silicon disulfide in P2$_1$/c, monoclinic, substitutional palladium impurity at the silicon site (Pd$_{\mathrm{Si}}$), 1 of 12 replaced by vdW-DF-C09 (remark: doubtful: it includes the strain energy of another functional's geometry) => substitution energy 2.98 eV
Cu3Ag3Sn2Sb2 in Pm by vdW-DF2 => volume 23.2 Å³/atom
Pd$_7$Ag$_6$ (10-11) in R-3m, rhombohedral, 13.3 Å thick film by GGA-PBEsol => calculated band gap 0.00 eV
half-Heusler NiMnSb in F-43m, cubic, neutral manganese vacancy defect (Vac$_{\mathrm{Mn}}$), 24-site supercell, all Δμ = 0 relative to the elemental phases by GGA-PBEsol => formation energy 0.68 eV
Bi2Ge3O9 in P63/m, Zn substituting for Bi, 1 in 4 by r2SCAN-L (remark: doubtful: the moment doesn't fit the electron count, so bands are partly filled on this k-mesh) => net spin moment of the cell 0.791 μB, largest spin moment on one atom 0.098 μB
Fe$_2$SN$_3$ in Pm, monoclinic by HSE (remark: doubtful: it relaxed to a cell whose proportions differ from the given one's by over 8%) => calculated band gap 0.00 eV
RbSbO$_2$ in C2/c, monoclinic by HSE12s+SOC => calculated smallest direct gap 3.331 eV
Ti$_2$Ag in I4/mmm, tetragonal by r2SCAN+SOC => density of states within about 0.4 eV of the Fermi level 0.732 states/eV per atom
β-NaS in P63/mmc by GGA-PBEsol => electron effective mass 0.49 m_e
MgCdZn$_2$O$_4$ in I-4, tetragonal, substitutional nitrogen impurity at the oxygen site (N$_{\mathrm{O}}$), 1 of 16 replaced by HSE => calculated widest gap near the Fermi level 1.663 eV, calculated gap between filled and empty levels 1.663 eV, net spin moment of the cell 1 μB, largest spin moment on one atom 0.635 μB
MgCd$_3$S$_4$ in P3m1, trigonal, substitutional copper impurity at the magnesium site (Cu$_{\mathrm{Mg}}$), 1 of 4 replaced by r²SCAN => substitution energy 3.62 eV
trinickel boride in P1, triclinic, substitutional iron impurity at the nickel site (Fe$_{\mathrm{Ni}}$) (next to 3 B and 10 Ni), 1 of 24 replaced by r²SCAN => density of states within about 0.4 eV of the Fermi level 0.779 states/eV per atom, spin polarisation near the Fermi level -11.97 %, net spin moment of the cell 4.422 μB, largest spin moment on one atom 2.908 μB